DFT results

We ran rVV10 on ZrSnSSe3 in P1 and found that its volume per atom is 26.1 Å^3/atom. When the ordered Cd0.5Hg0.5S (010) surface in No. 26 (21.5 Å film) is calculated with HSE06, the electron affinity χ is 4.91 eV.